Simulation summary

formula & space group & system & method & remark & transition level (0/2+) above E_v [eV] & transition level (0/2+) below E_c [eV] \\
\hline
monoclinic HfO2 & P21/c & Se on O's site, on the 4e site with 3 Hf + 1 O neighbours at a mean 2.19 Å & r2SCAN with HSE06 band edges & the host's gap may be too narrow; the carriers probably lie mostly on the host's atoms & 2.19 & 3.50 \\